Calculated properties

BaMnNiSb2 (F222) by vdW-DF-cx → magnetization M 0.66 Bohr magnetons per atom
Co2FeAl (Fm-3m), -1.2% uniaxial strain along [001] by EAM (force field) → strain energy Es 0.575 meV per atom, tension-positive uniaxial stress -1.263 GPa
Mo2AsP (Pmn21) by SG4 → volume per atom 14.9 Å³/atom
In3Ga3PAs5 (Pmm2, orthorhombic) by DFT-PBEsol → G_Hill 33.83 GPa, VRH-averaged elastic modulus E 86.10 GPa, Voigt-Reuss-Hill Poisson ratio ν_VRH 0.272, empirical-model Hv 5.109 GPa, polycrystalline longitudinal sound velocity 4.502 km/s, transverse sound velocity vt of the polycrystalline aggregate 2.518 km/s